Calculated properties

## CsCl-type CaCd
GGA-PBEsol results
ratio of the highest to the lowest resistivity by direction: 1.00
phonon-limited resistivity at 300 K along the best direction: 11.08 μΩ cm
resistivity at 300 K of a square wire 8 nm wide: 18.3 μΩ cm
Drude lifetime of the electrons at 300 K: 11.7 fs
plasma energy in PBEsol: 6.15 eV
phonon-limited resistivity at 77 K by Ziman's formula: 2.39 μΩ cm